First-principles data

cesium manganese fluoride Cs4Mn3F10 (space group I4/mmm, #139) | r2SCAN+U | valence-band separation E_v1 − E_v2 within the VBM spin channel: 0.00 eV
HoCrO3 (space group Pnma) | r2SCAN+U | valence-band separation E_v1 − E_v2 within the VBM spin channel: 0.00 eV
GdHS (space group P63/mmc, #194) | DFT (r2SCAN) | valence-band separation E_v1 − E_v2 within the VBM spin channel: 0.46 eV
LiHgUCl6 (space group P312) | r2SCAN+rVV10 | valence-band separation E_v1 − E_v2 within the VBM spin channel: 0.00 eV
Ra2GdCu2CoO7 (space group Pmmm, #47) | r2SCAN+U | valence-band separation E_v1 − E_v2 within the VBM spin channel: 0.00 eV
lead indium plutonium chloride PbInPuCl6 (space group P-31c, #163) | r2SCAN+rVV10 | valence-band separation E_v1 − E_v2 within the VBM spin channel: 0.00 eV | absolute energy difference between the majority- and minority-spin VBMs: 0.85 eV
CsCrP2Se2S5 (space group C2, #5) | r2SCAN+rVV10 | valence-band separation E_v1 − E_v2 within the VBM spin channel: 0.17 eV
potassium copper bromide K2CuBr4 (space group P4/mmm, #123) | r2SCAN+rVV10 | valence-band separation E_v1 − E_v2 within the VBM spin channel: 0.58 eV
rubidium yttrium manganese selenide RbYMnSe3 (space group Cmcm, #63) | r2SCAN+rVV10 | valence-band separation E_v1 − E_v2 within the VBM spin channel: 0.00 eV
Ca2FeSbO6 (space group I4/m, #87) | r2SCAN+U | valence-band separation E_v1 − E_v2 within the VBM spin channel: 0.14 eV
lead manganese vanadium chloride PbMnVCl6 (space group P-31c, #163) | r2SCAN+U+rVV10 | valence-band separation E_v1 − E_v2 within the VBM spin channel: 0.00 eV
Rb4FeSbCl12 (space group P4/mmm, #123) | r2SCAN+U+rVV10 | valence-band separation E_v1 − E_v2 within the VBM spin channel: 0.08 eV